DFT results

Compound; Symmetry; Method; Result
NbS4; C2/c; r²SCAN+rVV10 shifted to the HSE06 gap; absorption coefficient at 589 nm from direct transitions 20 per μm
GeSe; Cmcm; r²SCAN+rVV10 shifted to the HSE06 gap; absorption coefficient at 589 nm from direct transitions 100 per μm
monoclinic K₂U₂VSe₆; C2/m; r²SCAN+rVV10 shifted to the HSE06 gap; absorption coefficient at 589 nm from direct transitions 40 per μm
monoclinic KCuOsCl₆; C2; r²SCAN+rVV10 shifted to the HSE06 gap; absorption coefficient at 589 nm from direct transitions 0.0096 per μm
BaNbO2N; P4/mmm; r²SCAN shifted to the HSE06 gap; absorption coefficient at 589 nm from direct transitions 14 per μm
orthorhombic Sr₃Fe₂CmO₈; Amm2; r²SCAN+U shifted to the HSE06 gap; absorption coefficient at 589 nm from direct transitions 25 per μm
orthorhombic Sb₂Te₂S; Pnma; r²SCAN+rVV10 shifted to the HSE06 gap; absorption coefficient at 589 nm from direct transitions 64 per μm
orthorhombic K₂NiVS₄; Fddd; r²SCAN+rVV10 shifted to the HSE06 gap; absorption coefficient at 589 nm from direct transitions 19 per μm
VO2; Imm2; r²SCAN+U shifted to the HSE06 gap; absorption coefficient at 589 nm from direct transitions 42 per μm
SrCuSbOSe2; P21/m; r²SCAN shifted to the HSE06 gap; absorption coefficient at 589 nm from direct transitions 6.0 per μm
monoclinic CeS₂Br₂; C2/m; r²SCAN+rVV10 shifted to the HSE06 gap; absorption coefficient at 589 nm from direct transitions 13 per μm
orthorhombic LiO₂ (lithium superoxide); Pbca; r²SCAN shifted to the HSE06 gap; absorption coefficient at 589 nm from direct transitions 4.6 per μm
hexagonal Ba₃V₂S₇; P6₃; r²SCAN+rVV10 shifted to the HSE06 gap; absorption coefficient at 589 nm from direct transitions 7.9 per μm
orthorhombic KPdPaSe₃; Cmcm; r²SCAN+rVV10 shifted to the HSE06 gap; absorption coefficient at 589 nm from direct transitions 12 per μm
orthorhombic CsPtO₂; Cmcm; r²SCAN+rVV10 shifted to the HSE06 gap; absorption coefficient at 589 nm from direct transitions 33 per μm
trigonal Zr₃Br₂Cl₄; P3m1; r²SCAN+rVV10 shifted to the HSE06 gap; "absorption coefficient at 589 nm from direct transitions 18 per μm; maximum theoretical PV efficiency for a 0.5-micrometer-thick absorber (direct absorption only) 10.7 %"
orthorhombic RbUOsO₆; Imma; r²SCAN shifted to the HSE06 gap; absorption coefficient at 589 nm from direct transitions 10 per μm
monoclinic FrTiPo₂; C2/c; r²SCAN+rVV10 shifted to the HSE06 gap; absorption coefficient at 589 nm from direct transitions 5.8 per μm
SiTe; Cm; r²SCAN+rVV10 shifted to the HSE06 gap; absorption coefficient at 589 nm from direct transitions 15 per μm
orthorhombic RaPoI; Immm; r²SCAN shifted to the HSE06 gap + spin-orbit coupling; absorption coefficient at 589 nm from direct transitions 15 per μm
trigonal SrCrAtO₆; P312; r²SCAN shifted to the HSE06 gap; absorption coefficient at 589 nm from direct transitions 48 per μm
monoclinic Tl₂CuHgBr₆; C2/m; r²SCAN+rVV10 shifted to the HSE06 gap; absorption coefficient at 589 nm from direct transitions 12 per μm
triclinic V₄(P₄O₁₃)(PO₄)(P₂O₇); P1̄; r²SCAN+U shifted to the HSE06 gap; absorption coefficient at 589 nm from direct transitions 8.8 per μm
monoclinic ordered USe₁.₅S₀.₅; C2/m; r²SCAN+rVV10 shifted to the HSE06 gap; absorption coefficient at 589 nm from direct transitions 15 per μm